Computed values

Task: estimate the DD-r2SCANH result for Al2Si2S5O [Cm].
Answer: computed minimum direct energy gap 3.706 eV